According to RPA@r²SCAN, cubic Ru-Pd-Al compound RuPdAl2 in #225 has an E_f of -0.81 eV/atom.

According to mBEEF, cubic W-Pd compound W3Pd in #223 has an E_f of 0.18 eV/atom.